Simulation summary

[PBE+U] CoF6Lu (#132): volume per atom = 11.7 Å3/atom